First-principles data

We ran DFT (PBEsol) on Cd5PbS5Te (P3m1) and found that its ρ is 5.280 g/cm³, its ⟨d_NN⟩ is 2.579 angstrom, its a is 4.235 angstrom, its unit-cell parameter c is 21.40 angstrom and its mean distance d_avg of the 4 nearest atoms from the Pb site is 2.817 angstrom.
When Ag2ZnSiTe4 (I-4) is calculated with PET-OMat-S (machine-learned potential), the bulk elastic modulus is 41 GPa.